Simulation summary

Calculations on Zn$_{2}$InGa$_{3}$ [C2/m] with r2SCAN yield a states at the Fermi level of 0.29 per eV per atom. Calculations on TiAl$_{2}$Ge [I4/mmm] with r2SCAN yield a states at the Fermi level of 0.44 per eV per atom.